Cd2Zn2S3Se [Pmm2] | PBEsol | me*: 0.12 m₀
Cu6SnTeSe4S4 [Imm2] | optB88-vdW | density of states within about 0.4 eV of the Fermi energy: 0.472 states/eV per atom